Calculated properties

With DFT (r2SCAN), we obtain for Ni2Pt3Ag (P4/mmm) an elastic stiffness constant C11 of 335 GPa, an elastic stiffness constant C12 of 124 GPa, an elastic stiffness constant C13 of 168 GPa, an elastic stiffness constant C33 of 247 GPa, an elastic stiffness constant C44 of 84.6 GPa and an elastic stiffness constant C66 of 58.1 GPa. Calculations on Bi2RhS4Cl (No. 12) with r2SCAN+rVV10 yield a Bi 6s PDOS per atom integrated over occupied states of 1.9, a band center ε_6s − E_VBM of occupied Bi states of -10.23 eV, a Bi 6p PDOS per atom integrated over occupied states of 2.2, a Rh 4d PDOS per atom integrated over occupied states of 7.8, a band center ε_4d − E_VBM of occupied Rh states of -2.54 eV and a S 3p PDOS per atom integrated over occupied states of 4.5. Calculations on VFe2Pd9 (P4/mmm) with DFT (r2SCAN) (remark: metallic, and in good metals electrons carry most of the heat) yield a bulk/shear modulus ratio of 2.46, a longitudinal speed of sound of 5.19 km/s, a sound velocity vT (shear mode) of 2.66 km/s, an average acoustic velocity of 2.98 km/s, a Debye temperature θD of 365 K and a minimal lattice thermal conductivity (k_min) of 0.99 W/m·K. With r2SCAN with spin–orbit coupling, we obtain for C20H10N4O4 (No. 64) an electronic band gap at the r2SCAN+SOC level of 1.40 eV.